DFT results

PET-OMat-S (machine-learned potential) predicts that Fe7InN2 (Fm-3m) (ε_biax = -0.75% in the (001) plane) has a volume of 11.2 Å³/atom.
r²SCAN predicts that Pb2SnHg2S5 (R3m) has a formation energy of -0.37 eV/atom.
LDA predicts that AuCu3-type PuAl3 (remark: not the ground state) has an elastic constant C12 of 51.49 GPa, an elastic constant C44 of 74.76 GPa, a largest spin moment on one atom of 4.677 μB, a Poisson's ratio (Hill average) of 0.200, a longitudinal speed of sound in a polycrystal of 4.921 km/s and a transverse speed of sound in a polycrystal of 3.013 km/s.
r2SCAN+SOC predicts that Zn2InSb2 (P-3m1) has a volume of 25.0 Å³/atom.